## InTaRu2 [Fm-3m]
r²SCAN results
density: 13.04 g/cc
decomposition energy ΔE_d (compound minus competing phases): -83 meV atom⁻¹
cohesive energy of the solid: 6.17 eV per atom

## SnHg2Pd [Cmce]
r2SCAN+rVV10 results
density: 11.77 g/cc
decomposition energy ΔE_d (compound minus competing phases): 160 meV atom⁻¹
cohesive energy of the solid: 2.46 eV per atom
total density of states (TDOS) at E_F: 0.43 per eV per atom

## Mg2Ga2O3 [P2/m]
r²SCAN results
density: 4.92 g/cc
decomposition energy ΔE_d (compound minus competing phases): 65 meV atom⁻¹
cohesive energy of the solid: 4.67 eV per atom
total density of states (TDOS) at E_F: 0.06 per eV per atom

## NbCuO4 [Imma]
r²SCAN results
density: 4.65 g/cc
decomposition energy ΔE_d (compound minus competing phases): 108 meV atom⁻¹
cohesive energy of the solid: 5.45 eV per atom

## Mn2LiSbN [P4/mmm]
r²SCAN results
density: 5.98 g/cc
decomposition energy ΔE_d (compound minus competing phases): 36 meV atom⁻¹
cohesive energy of the solid: 3.58 eV per atom
total density of states (TDOS) at E_F: 0.30 per eV per atom

## BiVTa2 [Cm]
r2SCAN+rVV10 results
density: 12.34 g/cc
decomposition energy ΔE_d (compound minus competing phases): 77 meV atom⁻¹
cohesive energy of the solid: 6.02 eV per atom
total density of states (TDOS) at E_F: 0.87 per eV per atom

## ScIn3Se6 [R3m], no spin
r2SCAN+rVV10 results
density: 5.25 g/cc
cohesive energy of the solid: 3.81 eV per atom
total density of states (TDOS) at E_F: 0.08 per eV per atom

## Fe2GeO5 [I4_1/amd]
r²SCAN results
density: 4.57 g/cc
decomposition energy ΔE_d (compound minus competing phases): 110 meV atom⁻¹
cohesive energy of the solid: 5.05 eV per atom

## BaFe2GeSe6 [I222]
r²SCAN results
density: 4.49 g/cc
decomposition energy ΔE_d (compound minus competing phases): 32 meV atom⁻¹
cohesive energy of the solid: 3.83 eV per atom

## Ni2InSb3 [P1]
r2SCAN+rVV10 results
density: 7.28 g/cc
decomposition energy ΔE_d (compound minus competing phases): 43 meV atom⁻¹
cohesive energy of the solid: 3.68 eV per atom
total density of states (TDOS) at E_F: 0.34 per eV per atom

## W4HfC5 [R3m]
r²SCAN results
density: 14.98 g/cc
decomposition energy ΔE_d (compound minus competing phases): 99 meV atom⁻¹
cohesive energy of the solid: 7.89 eV per atom
total density of states (TDOS) at E_F: 0.11 per eV per atom

## AlFeLiH6 [P312]
r²SCAN results
density: 2.08 g/cc
cohesive energy of the solid: 2.88 eV per atom

## AuMoN [P-3]
r²SCAN results
density: 13.16 g/cc
decomposition energy ΔE_d (compound minus competing phases): 29 meV atom⁻¹
cohesive energy of the solid: 4.95 eV per atom
total density of states (TDOS) at E_F: 0.26 per eV per atom

## Bi2ZrSnS6 [P21/m]
r2SCAN+rVV10 results
density: 5.75 g/cc
decomposition energy ΔE_d (compound minus competing phases): 36 meV atom⁻¹
cohesive energy of the solid: 4.14 eV per atom

## CoK2O3 [C2/m]
r²SCAN results
density: 2.91 g/cc
decomposition energy ΔE_d (compound minus competing phases): 31 meV atom⁻¹
cohesive energy of the solid: 3.96 eV per atom

## Li2C2O4·10H2O [P-1]
r2SCAN+rVV10 results
density: 1.58 g/cc
decomposition energy ΔE_d (compound minus competing phases): 37 meV atom⁻¹
cohesive energy of the solid: 3.96 eV per atom